Computed values

AlTa₂Ti (P4/mmm, #123) | r2SCAN meta-GGA | calculated Eg^SOC: 0.00 eV
Ga₂Mn₂Se₅ (P3̄m1, #164) | r²SCAN+rVV10 | first-order pressure coefficient of the electronic gap: 45.3 meV/GPa | calculated volume deformation potential of the band gap aV: -1.77 eV | calculated V(∂Eg^dir/∂V): -2.02 eV | d ln μ/d ln V of the magnetic moment μ: 0.11 | bulk modulus (K): 39.0 GPa
TcK₂Br₅Cl (I4mm, #107) | r²SCAN+rVV10 | minimum Tc–Cl interatomic distance: 2.36 Å | minimum Tc–Br interatomic distance: 2.50 Å | minimum K–Br interatomic distance: 3.60 Å
Co2Ni5Pd (Immm) | r2SCAN meta-GGA | net magnetization: 1.00 T | spin polarisation at the Fermi level: -74 %
Ag₃RuLa₄ (P4/mmm, #123) | r2SCAN meta-GGA | total magnetic moment per atom: 0.0 μB per atom
C₉H₆N₁₂S₄Zn₄ (R3m, #160) | r²SCAN+rVV10 | Vzz at the H nucleus: 2.82 ×10²¹ V/m² | ηQ(H): 0.10 | absolute value of eQV_zz/h at the hydrogen nucleus: 0.195 MHz | frequency of the uppermost H NQR line: 0.151 MHz
NiRb₂Br₄Cl₂ (I4/mmm, #139) | r²SCAN+U+rVV10 | L* (CIELAB colour): 40 | colour parameter a*: -8 | b*: -11 | CIE 1976 a,b chroma: 14
MnNiRh2 (P4/mmm) | r2SCAN meta-GGA | Vzz at the Mn nucleus: 1.19 ×10²¹ V/m² | ηQ(Mn): 0.77 | absolute value of eQV_zz/h at the manganese nucleus: 9.51 MHz | frequency of the uppermost Mn NQR line: 2.61 MHz | Vzz at the Ni nucleus: -0.61 ×10²¹ V/m² | ηQ(Ni): 0.14
Ag₃Mg₂Ca₃ (P6₃/mcm, #193) | r2SCAN meta-GGA | average Bader volume of Ca: 17.0 Å^3 | average Bader volume of Mg: 9.6 Å^3 | average Bader volume of Ag: 43.1 Å^3
LaAu2F8 (I422) | r2SCAN meta-GGA | average Bader charge of La: 2.41 e | average Bader charge of Au: 1.38 e | average Bader charge of F: -0.65 e
GaCuCa (Imm2, #44) | r2SCAN meta-GGA | average Bader charge of Ca: 1.35 e | average Bader charge of Cu: -0.68 e | average Bader charge of Ga: -0.68 e
U4Pt11Ga20 (C2/m) | r2SCAN meta-GGA | D(EF) with spin-orbit interaction: 0.46 per eV per atom